First-principles data

crystal	case	method	remark	standard Gibbs energy change at 25 °C [kJ mol⁻¹]
aqueous conversion of [Co(C3H5O3)(H2O)5]⁺ (octahedral, quartet, ligand bound by 1 carboxyl O, protonated at alcohol O) to [Co(C3H5O3)(H2O)4]⁺ (octahedral, quartet, ligand bound by 1 alcohol OH and 1 carboxyl O, protonated at coordinated alcohol O)	balanced by liquid water; ligand, in any protonation state: L-lactate	PBE0-D3(BJ)/SMD//B3LYP-D4 with no outer waters	not checked against measurements	-1.5